Calculated properties

Crystal; Symmetry; Functional; Lowest ω_opt(Γ) (< 0 if imaginary) [cm-1]
C2 In2 Li1 Tl1; P6̄m2, No. 187; DFT (r2SCAN); 22.34